1. single Ni atom adsorbed on a free-standing buckled antimonene monolayer: r²SCAN+rVV10+SOC (remark: such values missed their lab check) acceptor ionization energy (0/-1) 1.43 eV, trap depth Ec − Et (0/-1) -0.20 eV, ε(0/-1) vs. vacuum -3.37 eV
2. bilayer of CdI2-prototype ZnI2 with antiparallel layers sliding from the AbC AcB to the AbC BaC stacking, sites lettered from the bottom, anions in capitals: DFT-LDA (remark: not checked against measurements; the LDA lacks long-range dispersion) binding energy between the layers 8.22 meV Å⁻²
3. pristine monoclinic HfO2(-111), N atom (in C6H18N3Zr; bonded to 2 C and Zr, and to Hf of the surface; one of 2 alike) of the adsorbed product of the step Zr(NMe2)4 → Zr(NMe2)3* + NMe2*, coverage 0.76 per nm²: r²SCAN+rVV10 (remark: the product may have lower forms) N-C bond length (min) 1.46 Å, largest bond length d(N–C) 1.47 Å, N-Zr bond distance 2.21 Å, adsorbate–surface N–Hf bond length 2.31 Å, height above the topmost non-hydrogen atom of the adsorbate-free surface 1.3 Å
4. an O vacancy with added N near the interface of orthorhombic Hf0.5Zr0.5O2(100) on amorphous Al2O3, 0.0 Å into the amorphous Al2O3 from interface 1: HSE06 hybrid DFT (remark: one site in one model) net spin magnetic moment in charge state +3 0.00 Bohr magnetons, shortest interatomic distance from the N atom to a bonded neighbour, O, charge state +3 1.436 Å, q_IAO(N), charge state +3 -0.17 e
5. Ru(10-10) with 1.1 Cl per nm² on its terrace, etch step *RuCl2 + *Cl → RuCl3(g) (the Ru is an adatom, and takes Cl from the terrace), 0.92 nm² cell: transition-state theory on r²SCAN+rVV10 (remark: not checked against measurements; its electronic state is in doubt; r2SCAN+rVV10's magnetism here may be an artefact; the products lie above the transition state) log10(k [s⁻¹]) of the activated step at 25 °C 4.9, log10(k [s⁻¹]) of the activated step at 250 °C 8.2, log10(k [s⁻¹]) of the activated step at 600 °C 10.0
6. β-Ga2O3 (C2/m), Li on Ga's site next to Si on Ga's site, charge +1, at a 4-fold site of Ga, C1 symmetry: RPBE at r²SCAN's lattice average Si–O bond length over 2 bonds to the defect Si 1.639 Å
7. (01-12) GaF3 at the fivefold site, ligand transfer F* + AlCl(CH3)2 → Cl* + AlF(CH3)2, which hands Cl to a top Ga atom (originally bonded to 5 F), 2.01 nm² cell: HSE06-D3(BJ)//r²SCAN+rVV10 (remark: not checked against measurements; the ligand ends on another atom) energy of the separated products relative to the most strongly bound state found 2.48 eV
8. H-covered Rh(100) at a coverage of 0.9 H atoms/nm², starting from the clean surface, 1.15 nm² cell: rev-vdW-DF2//r²SCAN+rVV10 (remark: r2SCAN+rVV10 missed its lab check on level shifts) work function 5.41 eV, change in work function from the unmodified surface 0.03 eV
9. amorphous indium-zinc oxide (5:1 In:Zn), 60 In atoms, defect-free, quenched sample 4: r²SCAN with semicore states (remark: such values missed their lab check, which had only other elements; a learned potential made the glass) all-site mean magnitude of C_Q (e²qQ/h) for ¹¹⁵In 204 MHz, mean indium-115 quadrupolar coupling magnitude C_Q for the 3 atoms with 4 oxygen nearest neighbours 274 MHz, mean indium-115 quadrupolar coupling magnitude C_Q for the 22 atoms with 5 oxygen nearest neighbours 226 MHz, mean indium-115 quadrupolar coupling magnitude C_Q for the 35 atoms with 6 oxygen nearest neighbours 183 MHz
10. the gas-phase reaction Sc(OMe)3 → ScH(OMe)2 + HCHO: transition-state theory on r²SCAN-D4//PBE0-D3(BJ) (remark: not checked against measurements; the saddle lies below the separated products) log10(k∞/s⁻¹) at 200 °C -12.4, log10(k∞/s⁻¹) at 300 °C -7.0, log10(k∞/s⁻¹) at 400 °C -3.2
11. gaseous AlMe(acac), name: (acetylacetonato)(methyl)aluminium: binary-encounter-Bethe (BEB) theory on G0W0 levels//ωB97X-D3(BJ) (remark: not checked against measurements) rate coefficient for ionization by electron impact (Maxwell–Boltzmann distribution, k_BT_e = 2 eV) 1.3e-15 m³/s, rate coefficient for ionization by electron impact (Maxwell–Boltzmann distribution, k_BT_e = 3 eV) 7e-15 m³/s, rate coefficient for ionization by electron impact (Maxwell–Boltzmann distribution, k_BT_e = 5 eV) 3.5e-14 m³/s, rate coefficient for ionization by electron impact (Maxwell–Boltzmann distribution, k_BT_e = 10 eV) 1.6e-13 m³/s
12. β-Si3N4(0001) with NH2 and NH coverages of 6.0 and 6.0 nm⁻², band of the antisymmetric N-H stretch of NH2 bonded to Si (one mode per cell) at the reacting site before the step N-H* + N-Hf(NH2)3* → (N)2Hf(NH2)2* + NH3 (earlier: HfCl4 binds at N-H and loses Cl as HCl, then NH3 replaces the grafted group's Cl with NH2, releasing HCl (three times)), 1.5 nm² cell: rev-vdW-DF2 mean bond length ⟨r⟩ of the stretching bonds 1.023 Å
13. Al2O3 on cation-terminated In0.5Ga0.5As(001), As atom (bonded to 1 Ga at 2.52 Å and 2 In at 2.59 to 2.63 Å; 2.7 Å from the defect's centre; 1.9 Å into the In0.5Ga0.5As from the interface) at a Ga dangling bond (backed by two As and one O) with Si in place of the Ga (charge 0; 0.2 Å into the In0.5Ga0.5As from the interface) in a stack: HSE06 ΔSCF (remark: atoms' shifts narrowly missed their lab check; one small model of the interface; the alloy is an ordered stand-in) As 3d core-level shift relative to the mean binding energy inside defect-free In0.5Ga0.5As 0.04 eV
14. a-In–Ga–Zn–O with cation ratio In:Ga:Zn = 3:2:1, O atom (bonded to 2 Ga and 1 Zn; 3.59 Å from the defect) at an O vacancy (charge 0; the missing O was bonded to 2 In, 1 Ga and 1 Zn; nearest metals In at 1.7 Å, Ga at 1.8 Å, Zn at 2.2 Å, In at 2.4 Å and In at 3.4 Å): r2SCAN meta-GGA (remark: such values missed their lab check; a learned potential made the glass) C_Q(¹⁷O) 5.51 MHz, EFG asymmetry parameter η 0.12
15. the reaction HCOOH* → COOH* + H* on Mo(110) precovered with 10.7 CO per nm², 1.12 nm² cell: r²SCAN+rVV10//rev-vdW-DF2 (remark: the same calculation in rev-vdW-DF2 missed its lab check on clean surfaces' barriers; the barrier may be too high, as the path starts above the reactants' lowest state; any barrier to entering the layer is left out) transition-state energy relative to the gas-phase reactant -0.14 eV
16. slab of Si(110) whose top-layer atoms are each capped with one H, etch step Cl2(g) → Cl (on a further Si) + Cl (on the site's own Si and its neighbour Si), with the surface's Si-Si and Si-Si parted (the first reaction of Cl2 near the Si-Si back bond of (*Si)(*SiH)2SiCl), 1.25 nm² cell: HSE06-D3(BJ)//r²SCAN+rVV10 (remark: its k-points omit Γ, so the gap may be too wide) computed thin-slab bandgap (before the etch step, surface states included) 2.52 eV, energy of the highest occupied state of the initial slab, referenced to vacuum -5.72 eV, position of the slab's lowest empty level prior to reaction, with the vacuum level set to zero -3.20 eV, computed electronic band gap of the thin slab in the transition structure, with surface states included 1.55 eV, computed electronic gap of the thin slab model with surface-bound products, counting surface states 2.02 eV
17. the aqueous oxidation of the Ge-Si bond of GeH2(OH)-SiH3 (a cluster model of SiGe) by ClO⁻, 3 further explicit waters, etchant at 1 mol/L, an alternative to the lowest path found, multistep oxidation: ωB97M-V/C-PCM//B3LYP-D4 (remark: this method missed its lab check; only the oxidant's O transfer was searched, and its Cl transfer may be much faster; ωB97M-V's barriers for Ge and SiGe are far above those from measured etch rates) activation free energy at 25 °C (largest rise from the reactants or any earlier minimum) 40.5 kJ mol⁻¹
18. reaction Ni(acac)* → Ni* + acac* on Al-terminated NiAl(100), acac: acetylacetonate: rev-vdW-DF2 (remark: this method missed its lab check; the saddle is mainly another motion than the bond's breaking) intrinsic activation energy of the surface step, from the adsorbed reactant 0.23 eV
19. WCl5 on Si-terminated tetragonal WSi2(112) with 5.6 preadsorbed I atoms per nm², 1.24 nm² cell: rev-vdW-DF2 (remark: this method missed its lab check on clean surfaces; the surface itself rearranges; the layer rearranges into a higher form than its reference, and a lower one may exist; the layer has a lower arrangement that the search missed; may include a further rebuilding of the surface) binding energy to the surface (negative if bound) -0.54 eV
20. gaseous GaF3, name: gallium trifluoride: binary-encounter-Bethe (BEB) theory on Hartree-Fock orbitals with an ωB97M-V threshold (remark: not checked against measurements; its ionization threshold is unsure) total EI cross section (15 eV) 0.00547 Å², total EI cross section (20 eV) 0.617 Å²
21. wurtzite Al0.67Sc0.33N co-doped with Si on 4.17% of cation sites and C on 4.17% of anion sites, stress-free, one quasi-random Al30Sc16Si2C2N46 cell, uniform polarization reversal through the layered hexagonal structure: GGA-PBEsol (remark: not checked against measurements) ferroelectric switching barrier 77.0 meV per formula unit, ΔE(reversed − initial), same dopant site occupancy 15.6 meV per formula unit, ferroelectric polarization Ps along c, half of the total reversal 2P_s 106.7 μC cm⁻²
22. Hf(NMe2)4 adsorbed on GaN(10-10), with one OH on each top Ga and one H on each top N, coverage 1.01 per nm², intact: r²SCAN+rVV10 (remark: at best metastable, as a reacted form is lower in r2SCAN+rVV10) surface distortion energy 0.32 eV, energy cost of distorting the adsorbate from its free geometry to its adsorbed geometry 0.57 eV, interaction term of the adsorption energy, with adsorbate and surface in their deformed geometries -2.34 eV, nonlocal dispersion component of E_ads -0.86 eV
23. (111)-oriented CoSi2 with a bare surface ending in the atomic planes Si, Co, Si, N atom (bonded to H and 2 C, and to Si of the surface) of intact adsorbed HNEtMe, coverage 0.91 per nm²: PBEsol ΔSCF on r²SCAN+rVV10 geometries (remark: its lab check passed, but had no case like this) N 1s core-level binding energy (CLBE, Fermi-level reference, aligned to one measured peak) 400.68 eV
24. gas-phase electron–OsO3F2 collision process yielding the OsO2F2⁺ fragment ion, a neutral O atom and 2 free electrons: CCSD(T)//ωB97X-D3(BJ) (remark: not checked against measurements; some of this molecule's thresholds have a large triples correction) minimum energy thermochemically required for the reaction at 0 K 14.09 eV